{"compound": "CuNaS", "space_group": "#187", "method": "SG4", "remark": "without LO-TO splitting", "highest zone-center phonon [cm-1]": 284}
{"compound": "Ga₂InPd₃Rh₃Zn₃", "space_group": "#35", "system": "under an applied pressure of 2 GPa", "method": "MACE-MPA-0 (machine-learned potential)", "remark": "without LO-TO splitting", "highest zone-center phonon [cm-1]": 221}
{"compound": "ordered Ba₀.₅Ca₀.₅F₂", "space_group": "#141", "system": "same cell size and shape as SrCaF₄", "method": "PET-MAD-S 1.6 (machine-learned potential)", "remark": "without LO-TO splitting", "highest zone-center phonon [cm-1]": 417}
{"compound": "L12 AlPt₃", "method": "HISS+SOC", "remark": "without LO-TO splitting", "highest zone-center phonon [cm-1]": 226}